Computed values

When the aqueous equilibrium [Cu(H2O)6]²⁺ + C7H5N2⁻ ⇌ [Cu(C7H6N2)(OH)(H2O)3]⁺ + 2 H2O (ligand, in any protonation state: benzimidazole) is calculated with PBE0-D3(BJ)/SMD//B3LYP-D4 with 12 explicit outer waters (remark: the same calculation in ωB97M-V/SMD missed its lab check; the method's mean absolute error on like measurements is 2.2 log units), the log10 of the binding constant at 25 °C is 11.9. We ran r²SCAN-D4/SMD//B3LYP-D4 with 12 explicit outer waters on the complexation reaction [IrCl₃(H₂O)₃] + Cl⁻ ⇌ [IrCl₄(H₂O)₂]⁻ + H₂O in aqueous solution (remark: the same calculation in ωB97M-V/SMD missed its lab check; the method's mean absolute error on like measurements is 1.9 log units) and found that its log10 of the binding constant at 25 °C is -0.5. When the aqueous equilibrium [Ga(H2O)6]³⁺ + CH5N ⇌ [Ga(CH5N)(H2O)5]³⁺ + H2O (ligand, in any protonation state: methylamine) is calculated with ωB97M-V/C-PCM//B3LYP-D4 with no outer waters (remark: the same calculation in ωB97M-V/SMD missed its lab check), the log10 of the binding constant at 25 °C is 8.9. We ran ωB97M-V/SMD//B3LYP-D4 with 12 explicit outer waters plus a DLPNO-CCSD(T) correction found without them on the formation of [Al(C₂H₃O₃)(H₂O)₄]²⁺ and 2 H₂O from [Al(H₂O)₆]³⁺ and C₂H₃O₃⁻ in aqueous solution (ligand, in any protonation state: glycolate) (remark: the same calculation in ωB97M-V/SMD missed its lab check; the method's mean absolute error on like measurements is 2.3 log units) and found that its log10 of the binding constant at 25 °C is 6.6. When the solution equilibrium I^- + [Fe(H₂O)₆]^3+ <=> [FeI(H₂O)₅]^2+ + H₂O with water as the solvent is calculated with r²SCAN-D4/SMD//B3LYP-D4 with 12 explicit outer waters (remark: the same calculation in ωB97M-V/SMD missed its lab check; the method's mean absolute error on like measurements is 1.9 log units), the log10 of the binding constant at 25 °C is -0.7. When [Sr(H₂O)₉]²⁺ + NO₃⁻ = [Sr(NO₃)(H₂O)₈]⁺ + H₂O (aqueous) (ligand, in any protonation state: nitrate) is calculated with PBE0-D3(BJ)/SMD//B3LYP-D4 with no outer waters (remark: the same calculation in ωB97M-V/SMD missed its lab check; the method's mean absolute error on like measurements is 8.8 log units), the log10 of the binding constant at 25 °C is -0.1. We ran r²SCAN-D4/SMD//B3LYP-D4 with no outer waters on the aqueous-phase ligand substitution [Ag(H₂O)₅]⁺ + I⁻ → [AgI(H₂O)] + 4 H₂O (remark: the same calculation in ωB97M-V/SMD missed its lab check; the method's mean absolute error on like measurements is 8.8 log units; a structure keeps a stray imaginary mode) and found that its log10 of the binding constant at 25 °C is 13.8. When the complexation reaction [MnF₂(H₂O)₄] + F⁻ ⇌ [MnF₃(H₂O)₃]⁻ + H₂O in aqueous solution is calculated with PBE0-D3(BJ)/SMD//B3LYP-D4 with 12 explicit outer waters (remark: the same calculation in ωB97M-V/SMD missed its lab check; the method's mean absolute error on like measurements is 2.2 log units), the log10 of the binding constant at 25 °C is -3.7. We ran LC-ωPBE-D3(BJ)/SMD//B3LYP-D4 with no outer waters on the aqueous equilibrium [Sn(H2O)5]²⁺ + C3H3N2⁻ ⇌ [Sn(C3H4N2)(OH)(H2O)]⁺ + 3 H2O (ligand, in any protonation state: imidazole) (remark: the same calculation in ωB97M-V/SMD missed its lab check; the method's mean absolute error on like measurements is 8.8 log units) and found that its log10 of the binding constant at 25 °C is 26.8. We ran r²SCAN-D4/SMD//B3LYP-D4 with no outer waters on [VO(H₂O)₅]²⁺ + Cl⁻ = [VOCl(H₂O)₄]⁺ + H₂O in aqueous solution (remark: the same calculation in ωB97M-V/SMD missed its lab check; the method's mean absolute error on like measurements is 8.8 log units) and found that its log10 of the binding constant at 25 °C is 10.9. When the reaction of [Ni(H₂O)₆]²⁺ with HPO₄²⁻ in water to give [Ni(HPO₄)(H₂O)₅] and H₂O (ligand, in any protonation state: phosphate) is calculated with r²SCAN-D4/SMD//B3LYP-D4 with no outer waters (remark: the same calculation in ωB97M-V/SMD missed its lab check; the method's mean absolute error on like measurements is 8.8 log units), the log10 of the binding constant at 25 °C is 15.6. When the reaction [Cd(H₂O)₇]²⁺ + NO₃⁻ ⇌ [Cd(NO₃)(H₂O)₅]⁺ + 2 H₂O in aqueous solution (ligand, in any protonation state: nitrate) is calculated with LC-ωPBE-D3(BJ)/SMD//B3LYP-D4 with no outer waters (remark: the same calculation in ωB97M-V/SMD missed its lab check; the method's mean absolute error on like measurements is 8.8 log units), the log10 of the binding constant at 25 °C is 3.9. When [Cu(C₂H₈N₂)(H₂O)₃]²⁺ + C₂H₈N₂ = [Cu(C₂H₈N₂)₂(H₂O)]²⁺ + 2 H₂O (aqueous) (ligand, in any protonation state: ethylenediamine) is calculated with PBE0-D3(BJ)/SMD//B3LYP-D4 with 12 explicit outer waters (remark: the same calculation in ωB97M-V/SMD missed its lab check; the method's mean absolute error on like measurements is 2.2 log units; a structure keeps a stray imaginary mode), the log10 of the binding constant at 25 °C is 11.9. We ran ωB97M-V/C-PCM//B3LYP-D4 with no outer waters on the aqueous equilibrium [Cr(H2O)6]³⁺ + C2H2N3⁻ ⇌ [Cr(C2H3N3)(OH)(H2O)4]²⁺ + H2O (ligand, in any protonation state: 1,2,4-triazole) (remark: the same calculation in ωB97M-V/SMD missed its lab check) and found that its log10 of the binding constant at 25 °C is 31.0. We ran DLPNO-CCSD(T)/CBS//B3LYP-D4 plus ωB97M-V/SMD solvation with no outer waters on the formation of [Al(C₃H₅O₃)(H₂O)₄]²⁺ and 2 H₂O from [Al(H₂O)₆]³⁺ and C₃H₅O₃⁻ in aqueous solution (ligand, in any protonation state: L-lactate) (remark: the same calculation in ωB97M-V/SMD missed its lab check; the method's mean absolute error on like measurements is 9.5 log units) and found that its log10 of the binding constant at 25 °C is 13.3. We ran PBE0-D3(BJ)/SMD//B3LYP-D4 with no outer waters on the aqueous equilibrium [Ni(H2O)6]²⁺ + C2H3N4⁻ ⇌ [Ni(C2H4N4)(OH)(H2O)4]⁺ + H2O (ligand, in any protonation state: 3-amino-1,2,4-triazole) (remark: the same calculation in ωB97M-V/SMD missed its lab check; the method's mean absolute error on like measurements is 8.8 log units) and found that its log10 of the binding constant at 25 °C is 11.7. We ran ωB97M-V/C-PCM//B3LYP-D4 with no outer waters on the aqueous-phase complex formation equilibrium [Au(H₂O)₄]³⁺ + CH₂N₅⁻ ⇄ [Au(CH₃N₅)(OH)(H₂O)₂]²⁺ + H₂O (ligand, in any protonation state: 5-aminotetrazolate) (remark: the same calculation in ωB97M-V/SMD missed its lab check) and found that its log10 of the binding constant at 25 °C is 55.6. We ran PBE0-D3(BJ)/SMD//B3LYP-D4 with 12 explicit outer waters on the aqueous equilibrium [Fe(CN)4(H2O)2]⁻ + CN⁻ ⇌ [Fe(CN)5(H2O)]²⁻ + H2O (ligand, in any protonation state: cyanide) (remark: the same calculation in ωB97M-V/SMD missed its lab check; the method's mean absolute error on like measurements is 2.2 log units) and found that its log10 of the binding constant at 25 °C is 11.9. When the aqueous equilibrium [NiCl3(H2O)3]⁻ + Cl⁻ ⇌ [NiCl4(H2O)2]²⁻ + H2O is calculated with ωB97M-V/C-PCM//B3LYP-D4 with no outer waters (remark: the same calculation in ωB97M-V/SMD missed its lab check; a species may have a lower form), the log10 of the binding constant at 25 °C is -1.6. When the aqueous equilibrium [YF5(H2O)]²⁻ + F⁻ ⇌ [YF6]³⁻ + H2O is calculated with PBE0-D3(BJ)/SMD//B3LYP-D4 with no outer waters (remark: the same calculation in ωB97M-V/SMD missed its lab check; the method's mean absolute error on like measurements is 8.8 log units), the log10 of the binding constant at 25 °C is 7.4. When the aqueous equilibrium [Ag(H2O)4]⁺ + SO4²⁻ ⇌ [Ag(SO4)(H2O)3]⁻ + H2O (ligand, in any protonation state: sulfate) is calculated with PBE0-D3(BJ)/SMD//B3LYP-D4 with 12 explicit outer waters (remark: the same calculation in ωB97M-V/SMD missed its lab check; the method's mean absolute error on like measurements is 2.2 log units), the log10 of the binding constant at 25 °C is 0.7. We ran r²SCAN-D4/SMD//B3LYP-D4 with 12 explicit outer waters on the reaction [Bi(NH₃)₂(H₂O)₆]³⁺ + NH₃ ⇌ [Bi(NH₃)₃(H₂O)₃]³⁺ + 3 H₂O in aqueous solution (remark: the same calculation in ωB97M-V/SMD missed its lab check; the method's mean absolute error on like measurements is 1.9 log units) and found that its log10 of the binding constant at 25 °C is -0.3. When the formation of [Fe(C₃H₄N₂)(H₂O)₅]³⁺ from [Fe(H₂O)₆]³⁺ and C₃H₄N₂ in water with loss of H₂O (ligand, in any protonation state: pyrazole) is calculated with PBE0-D3(BJ)/SMD//B3LYP-D4 with no outer waters (remark: the same calculation in ωB97M-V/SMD missed its lab check; the method's mean absolute error on like measurements is 8.8 log units), the log10 of the binding constant at 25 °C is 4.4. When the reaction between neutral C₂H₇NO and the [Cu(C₂H₇NO)(H₂O)₂]⁺ cation in water that yields [Cu(C₂H₇NO)₂]⁺ and releases 2 H₂O (ligand, in any protonation state: ethanolamine) is calculated with LC-ωPBE-D3(BJ)/SMD//B3LYP-D4 with no outer waters (remark: the same calculation in ωB97M-V/SMD missed its lab check; the method's mean absolute error on like measurements is 8.8 log units), the log10 of the binding constant at 25 °C is 9.6.